DFT results

## TiV (space group P2₁/m)
LDA results
average DOS within approximately ±0.2 eV of the Fermi level: 1.652 states/eV per atom
average vF: 2.222 10⁵ m/s

## LuTiN₂ (space group R3̄m), lattice fixed to that of YTiN₂
r2SCAN+SOC results
average DOS within approximately ±0.2 eV of the Fermi level: 0.368 states/eV per atom
average vF: 5.223 10⁵ m/s

## Ba₂ScTiO₆ (space group Fm3̄m)
OFR2 results
average DOS within approximately ±0.2 eV of the Fermi level: 0.676 states/eV per atom

## TiPdS₂ (space group R3̄m)
AM05 results
average DOS within approximately ±0.2 eV of the Fermi level: 0.611 states/eV per atom
average vF: 3.377 10⁵ m/s

## Ca₂Zn₃Al (space group Cm)
HSE06 results
average DOS within approximately ±0.2 eV of the Fermi level: 0.378 states/eV per atom

## TiWAl (space group Cmcm)
vdW-DF2 results
average DOS within approximately ±0.2 eV of the Fermi level: 0.739 states/eV per atom

## Sc₂ZrAuCu₂Al₃ (space group Amm2)
AM05 results
average DOS within approximately ±0.2 eV of the Fermi level: 0.684 states/eV per atom

## AgCu₂AsTe₄ (space group I4̄2m), -1.6% biaxial strain parallel to (001)
GGA-PBEsol results
average DOS within approximately ±0.2 eV of the Fermi level: 0.325 states/eV per atom
ΔE vs. the undeformed cell: 2.497 meV atom⁻¹
mean in-plane normal stress in the tension-positive convention: -0.929 GPa

## Ir₃Si (space group P4/mmm)
r²SCAN results
average DOS within approximately ±0.2 eV of the Fermi level: 1.153 states/eV per atom
average vF: 3.532 10⁵ m/s
Drude ħω_p (rms average over x, y and z): 6.475 eV
Drude plasma frequency for light polarized in the basal plane: 6.735 eV
intraband plasma frequency ωp (E ∥ c): 5.920 eV
mean ρ0 × λ over crystal directions: 5.610 10⁻¹⁶ Ω m²

## In4N3Sb (space group P3m1), on the lattice of In4N3As
HSE06 results
average DOS within approximately ±0.2 eV of the Fermi level: 0.136 states/eV per atom

## YRu₂Ga₂C (space group P4/mmm)
LDA results
average DOS within approximately ±0.2 eV of the Fermi level: 0.510 states/eV per atom

## In4NP2Sb (space group P3m1)
GGA-PBEsol results
average DOS within approximately ±0.2 eV of the Fermi level: 0.125 states/eV per atom
VRH shear modulus G: 23.46 GPa
Hill-averaged Young's modulus: 62.68 GPa
C11: 90.97 GPa
C12: 48.33 GPa
C13: 43.70 GPa

## BaMgZn₂ (space group Fm3̄m)
r2SCAN+D3(BJ) results
average DOS within approximately ±0.2 eV of the Fermi level: 0.657 states/eV per atom
average vF: 4.208 10⁵ m/s

## YCuBC (space group P4/nmm)
GGA-PBEsol results
average DOS within approximately ±0.2 eV of the Fermi level: 0.273 states/eV per atom
VRH shear modulus G: 87.42 GPa
Hill-averaged Young's modulus: 219.3 GPa
C11: 259.9 GPa
C12: 107.0 GPa
C13: 85.03 GPa

## La₂AlSi (space group Amm2)
HSE06 results
average DOS within approximately ±0.2 eV of the Fermi level: 0.717 states/eV per atom
average vF: 3.304 10⁵ m/s
VRH shear modulus G: 34.39 GPa
Hill-averaged Young's modulus: 86.15 GPa
VRH Poisson's ratio: 0.253
longitudinal sound speed in the polycrystalline material: 4.549 km s⁻¹

## B2 RhIn, -2% biaxial strain parallel to (001)
HSE03 results
average DOS within approximately ±0.2 eV of the Fermi level: 0.281 states/eV per atom
average vF: 7.753 10⁵ m/s
mean in-plane normal stress in the tension-positive convention: 0.397 GPa